With PBEsol-1/2, we obtain for TlSr4Hf12TaO32 (space group R-3, No. 148) a bandgap calculated with the PBEsol-1/2 method of 5.13 eV.